Calculated properties

At the PBE+D3(BJ) level, hexagonal ordered W₀.₅Mo₀.₅S₂ (P6̄m2) (+2.4% strain applied along the [112̄0] axis) shows a cell parameter along the c axis of 12.06 Å, a crystal density of 6.415 g/cm^3, an average nearest-neighbor distance of 2.396 Å, a min. S–1NN distance of 2.393 Å, a longest S bond length in the first coordination shell of 2.419 Å and a mean transverse normal strain of -0.430 %. According to PET-OMat-S (machine-learned potential), monoclinic ordered NiGe₀.₅Si₀.₅ (P2₁) has a heat of formation of -0.26 eV per atom. At the DFT-r2SCAN level, YAlSi2O7 (C2) (remark: doubtful: it includes the strain energy of another functional's geometry) shows a heat of formation of -3.34 eV per atom. According to GFN1-xTB (tight binding), trigonal TiSi₃C₄ (P3m1) has a softest optical mode frequency at q = 0 (negative if unstable) of 106.1 cm-1. According to r2SCAN+D3(BJ)-ATM, tetragonal Cu₃Ag₃Sn₂ (P4mm) (-3% (001) biaxial strain) has a density of states N(E) averaged over approximately EF ± 0.2 eV of 0.258 states/eV per atom. At the optB88-vdW level, tetragonal ordered CdSe₀.₅Te₀.₅ (P4̄m2) (+1% (001) biaxial strain) shows a softest optical mode frequency at q = 0 (negative if unstable) of 26.22 cm-1. At the r2SCAN+rVV10 level, tetragonal BaMnSb₂ (I4̄m2) (at 8 GPa) shows a net magnetic moment μ of 0.00 μB per atom. Measurements on Si3N4 (c (cubic), Fd-3m) find a band gap of 4.8 eV. According to DFT-r2SCAN, willemite-II Si₃N₄ has a theoretical lowest direct band-gap energy E_dir of 4.790 eV. Measurements on SiC (F-43m) find a band gap of 2.3 eV (β, sphalerite, 298 K). According to GW (G₀W₀@PBE), 3C-SiC (F-43m) has a theoretical VBM–CBM gap of 2.23 eV. At the DFT-PBE level, rhombohedral Hf₂Mo₃C₅ (R3̄m) (+3% (0001) biaxial strain) shows a density of states N(E) averaged over approximately EF ± 0.2 eV of 0.388 states/eV per atom. According to r2SCAN+D3(BJ)+SOC, CsOs2O6 (Fd-3m) (at 6 GPa) has a mean atomic volume of 13.9 Å³/atom. According to DFT-r2SCAN, tetragonal BaPbHf₂O₆ (P4/mmm) (remark: doubtful: it includes the strain energy of another functional's geometry) has a heat of formation of -3.27 eV per atom. At the CHGNet 0.3.0 (machine-learned potential) level, trigonal VMoN₂ (P3̄m1) (-3% (0001) biaxial strain) shows a strain energy per atom of 21.07 meV per atom and a mean in-plane stress (negative in compression) of -12.99 GPa. According to DFT (LDA), HfMoN2 (P-3m1) has a theoretical VBM–CBM gap of 0.00 eV. At the PET-OMat-S (machine-learned potential) level, ZnRuP2 (R3m) shows a mean atomic volume of 19.1 Å³/atom. According to DFT-PBE, cubic K₂NaAsCl₆ (Fm3̄m) (at 1 GPa) has a CBM effective mass of 0.54 m_0.